Calculated properties

Calculations on a neutral Pt vacancy (next to 8 Mo and 4 W) in ordered W1.5Mo1.5Pt (P-4m2) (32 atoms/cell) with r2SCAN yield a mean outward shift of the defect site's first shell of neighbours of -0.044 Å and a largest shift of a host atom of 0.069 Å.
Calculations on a neutral Ge-on-Ca antisite in Ca6GeO8 (Fm-3m) (30 atoms/cell) with HSE06 yield a mean outward shift of the defect site's first shell of neighbours of 0.052 Å and a largest shift of a host atom of 0.228 Å.
With r2SCAN, we obtain for a neutral Al vacancy (next to 2 Ag, 4 Al, 1 Co and 3 Ru) in Ru3CoAgAl5 (Cm) (30-atom cell) a mean outward shift of the defect site's first shell of neighbours of -0.071 Å and a largest shift of a host atom of 0.197 Å.
With r2SCAN, we obtain for a neutral vanadium vacancy in HfV2WO10 (P4) (28 atoms/cell) a mean outward shift of the defect site's first shell of neighbours of -0.023 Å and a largest shift of a host atom of 2.218 Å.
With r2SCAN, we obtain for a neutral Mg vacancy (12-fold site) in Ba2Mg17 (R-3m) (38-atom cell) a mean outward shift of the defect site's first shell of neighbours of -0.002 Å and a largest shift of a host atom of 0.091 Å.
With r2SCAN, we obtain for a neutral Pd vacancy (next to 8 Pd and 4 Zr) in ZrPd6Ga (P4/mmm) (32 atoms/cell) a mean outward shift of the defect site's first shell of neighbours of -0.040 Å and a largest shift of a host atom of 0.046 Å.
With r2SCAN, we obtain for a neutral Cu-on-Rh antisite (site 1 of 2) in Rh3Cu (I4/mmm) (32 atoms/cell) a mean outward shift of the defect site's first shell of neighbours of -0.012 Å and a largest shift of a host atom of 0.025 Å.
Calculations on a neutral W-on-Mn antisite (8-fold site) in Ti2WMn3 (P4/mmm) (24 atoms/cell) with r2SCAN yield a mean outward shift of the defect site's first shell of neighbours of 0.043 Å and a largest shift of a host atom of 0.049 Å.
Calculations on a neutral Au-on-vanadium antisite in V6AuSi (Pm-3) (32 atoms/cell) with r2SCAN (remark: doubtful) yield a mean outward shift of the defect site's first shell of neighbours of 0.044 Å and a largest shift of a host atom of 0.205 Å.
Calculations on a neutral Pd-on-Bi antisite in Ca2Pd3Bi (R-3m) (24 atoms/cell) with r2SCAN yield a mean outward shift of the defect site's first shell of neighbours of -0.058 Å and a largest shift of a host atom of 0.147 Å.
Calculations on a neutral Ir-on-Ca antisite in Ca2Ir3ZnGa4 (P-4m2) (30 atoms/cell) with PBEsol yield a mean outward shift of the defect site's first shell of neighbours of -0.031 Å and a largest shift of a host atom of 0.189 Å.
With r2SCAN, we obtain for a neutral Zn vacancy (site 3 of 4) in Hg2Zn4SeTe5 (Cm) (36-atom cell) a mean outward shift of the defect site's first shell of neighbours of -0.133 Å and a largest shift of a host atom of 0.172 Å.
With r2SCAN, we obtain for a neutral Te-on-Au antisite in BaLaAuTe3 (Cmcm) (36 atoms/cell) a mean outward shift of the defect site's first shell of neighbours of 0.391 Å and a largest shift of a host atom of 0.982 Å.
Calculations on a neutral As-on-Ga antisite (site 1 of 2) in ordered In0.5Ga0.5As (Pmm2) (24 atoms/cell) with r2SCAN yield a mean outward shift of the defect site's first shell of neighbours of 0.118 Å and a largest shift of a host atom of 0.157 Å.
With r2SCAN, we obtain for a neutral Nb vacancy (site 7 of 7) in Nb13W3 (Amm2) (32 atoms/cell) a mean outward shift of the defect site's first shell of neighbours of -0.100 Å and a largest shift of a host atom of 0.127 Å.
With r2SCAN, we obtain for a neutral Ta vacancy in Hf3TaN4 (Pmm2) (32 atoms/cell) a mean outward shift of the defect site's first shell of neighbours of 0.126 Å and a largest shift of a host atom of 0.146 Å.
With r²SCAN+D3(BJ), we obtain for a neutral F vacancy (site 5 of 6) in BaBi2F12 (P-1) (30-atom cell) (remark: doubtful: a label or description may not fit the structure that was computed) a mean outward shift of the defect site's first shell of neighbours of 0.193 Å.
Calculations on a neutral Ge vacancy in SnGeSi6 (Amm2) (64-atom cell) with r2SCAN yield a mean outward shift of the defect site's first shell of neighbours of -0.223 Å and a largest shift of a host atom of 0.517 Å.
With r2SCAN, we obtain for a neutral Si vacancy (site 1 of 2) in Sn2Si3C2Ge3 (C2) (30-atom cell) a mean outward shift of the defect site's first shell of neighbours of 0.384 Å and a largest shift of a host atom of 1.408 Å.
With r2SCAN, we obtain for a neutral Ni vacancy (12-fold site) in Ni6BSi2 (P31m) (27 atoms/cell) (remark: doubtful: the result may have an error that comes from the set-up or the analysis) a mean outward shift of the defect site's first shell of neighbours of -0.088 Å.
With HSE06, we obtain for a neutral O vacancy (next to 1 Mg, 2 Si and 1 Zn) in ordered Mg0.5Zn1.5SiO4 (Imm2) (28 atoms/cell) a mean outward shift of the defect site's first shell of neighbours of -0.106 Å and a largest shift of a host atom of 0.686 Å.
With r2SCAN, we obtain for a neutral Zn vacancy (next to 2 Pd and 10 Zn) in PdZn8 (I4/mmm) (27 atoms/cell) a mean outward shift of the defect site's first shell of neighbours of -0.042 Å and a largest shift of a host atom of 0.101 Å.
With r2SCAN, we obtain for a neutral Hf vacancy in ordered Hf0.2Zr0.2Ti0.6N (R3m) (40 atoms/cell) a mean outward shift of the defect site's first shell of neighbours of 0.084 Å and a largest shift of a host atom of 0.103 Å.
With r2SCAN, we obtain for a neutral As-on-Te antisite in IrAsTe (P2_1/c) (24 atoms/cell) a mean outward shift of the defect site's first shell of neighbours of -0.082 Å and a largest shift of a host atom of 0.159 Å.
Calculations on a neutral Pd-on-Mn antisite in MnPd2Ga (I4/mmm) (32-atom cell) with r2SCAN yield a mean outward shift of the defect site's first shell of neighbours of 0.011 Å and a largest shift of a host atom of 0.079 Å.
Calculations on a neutral Na vacancy (site 1 of 2) in KNa2YI6 (R3) (30 atoms/cell) with r2SCAN yield a mean outward shift of the defect site's first shell of neighbours of 0.032 Å and a largest shift of a host atom of 2.366 Å.
With r2SCAN, we obtain for a neutral O vacancy in Sc3IrO (Cmcm) (30 atoms/cell) a mean outward shift of the defect site's first shell of neighbours of 0.049 Å and a largest shift of a host atom of 0.057 Å.
Calculations on a neutral Sr vacancy in Ba5Sr2Ca5 (C2/m) (36 atoms/cell) with r2SCAN yield a mean outward shift of the defect site's first shell of neighbours of -0.132 Å and a largest shift of a host atom of 1.439 Å.
Calculations on a neutral Sc-on-Y antisite (7-fold site) in La2Y2Sc2O9 (Cm) (30-atom cell) with r2SCAN yield a mean outward shift of the defect site's first shell of neighbours of -0.098 Å and a largest shift of a host atom of 0.764 Å.
Calculations on a neutral Si vacancy (next to 1 Mo, 3 Si and 8 Ti) in Ti4MoSi3 (Cmmm) (32-atom cell) with r2SCAN yield a mean outward shift of the defect site's first shell of neighbours of -0.019 Å and a largest shift of a host atom of 0.098 Å.
With HSE06, we obtain for a neutral O vacancy (4-fold site) in CaH2O2-II (40 atoms/cell) a mean outward shift of the defect site's first shell of neighbours of -1.164 Å and a largest shift of a host atom of 1.165 Å.
With r2SCAN, we obtain for a neutral Al vacancy (site 1 of 5) in Ga2Al5P4As3 (R3m) (42-atom cell) a mean outward shift of the defect site's first shell of neighbours of 0.039 Å and a largest shift of a host atom of 0.067 Å.